{"compound": "CrTa4VB6", "space_group": "P2/m", "method": "PBEsol", "remark": "without LO-TO splitting", "maximum zone-center phonon frequency (no LO-TO splitting) [cm^-1]": 701}